First-principles data

We ran HSE06@PBE on HfSi2N4 (P2_1/m) and found that its calculated smallest valence-to-conduction band gap at the same k-point is 3.680 eV. When ScRh3Co3P4 (scandium rhodium cobalt phosphide) (Pm) (-2.4% axial strain in the [010] direction) is calculated with PBEsol, the maximum first-shell bond length around cobalt is 2.799 angstrom and the average strain perpendicular to the loading direction is 0.806 %. When Cs2Ga2SO3 (R-3m) is calculated with LAK, the E_form is -1.82 eV atom⁻¹. We ran PBE0 on TiO2 (titania) (P3_221) and found that its calculated bandgap energy is 5.69 eV. In experiments on TiO2 (phase not stated), the band gap is 3.0 eV (298 K). We ran PBE on Pb2Zn2SSe3 (Pm) and found that its mass density is 6.595 g/cm3, its average distance from each atom to its closest neighbor is 2.617 angstrom, its lattice parameter a is 7.114 angstrom, its lattice parameter b is 3.927 angstrom, its c-axis length is 7.889 angstrom and its β (conventional cell) is 111.5 °. When KGd3F10 (Fm-3m) is calculated with PBE+U, the E_form is -4.24 eV atom⁻¹. When LaBa2SbO6 (C2/m) is calculated with PBEsol, the effective mass of electrons is 0.52 mₑ. We ran PET-OMat-S (machine-learned potential) on NbZrCN (P4/mmm) (ε_biax = +3.6% in the (001) plane, all other strains zero) and found that its strain energy is 57.73 meV per atom and its mean biaxial stress (tension positive) is 19.66 GPa. When CoNiSi4 (R-3m) (+1.5% uniaxial strain along [0001]) is calculated with PBE, the volume per atom is 13.1 Å³/atom. We ran LDA on hydrophilite (calcium chloride) (ε_biax = +2.4% in the (010) plane, all other strains zero) and found that its calculated bandgap energy is 4.87 eV. As measured, unstrained CaCl2 (Pnnm) has a band gap of 10.5 eV (single crystal, XPS and quantum yield). When RuAl2 intermetallic (I4/mmm) is calculated with MACE-MPA-0 (machine-learned potential), the bulk modulus is 175 GPa. When ordered GaTe0.5Se0.25S0.25 (P3m1) (-1.2% equibiaxial strain in (0001)) is calculated with GW (G0W0@PBE), the calculated bandgap energy is 0.91 eV. When ZrTiSe4 (P-4m2) is calculated with LDA, the mean density of states in a window of roughly ±0.2 eV centred on E_F is 0.134 states/eV per atom. We ran PBEsol on ordered Hf0.125Ti0.875N (P2/m) (ε_biax = -1.5% in the (100) plane, all other strains zero) and found that its average distance from each atom to its closest neighbor is 2.083 angstrom, its minimum first-shell distance around Ti is 2.070 angstrom and its maximum first-shell bond length around titanium is 2.159 angstrom. When Al3As2Sb (P3m1) (-1% biaxial strain in the (0001) plane) is calculated with SevenNet-0+D3(BJ) (machine-learned potential), the lowest optical phonon frequency at Γ (imaginary shown as negative) is 26.65 cm⁻¹. We ran r²SCAN+rVV10 on SnZnO2 (tin zinc oxide) (P4mm) (0.5 GPa) and found that its mean density of states in a window of roughly ±0.4 eV centred on E_F is 0.139 states/eV per atom.